| Crystal | Space group | Method | Mean In-site bond distance (CN = 5) [Å] |
|---|---|---|---|
| BiInO3 | Cm | DFT-HSE06 | 2.119 |